formula & case & theory & remark & formation energy relative to 0.25 perovskite CaTiO3 + 0.75 perovskite CaSnO3 [meV per formula unit] \\
\hline
Sn-substituted perovskite CaTiO3 (6 Sn on Ti sites per 8 formula units) & one special quasirandom structure, stress-free & LDA & not checked against measurements & 33.5 \\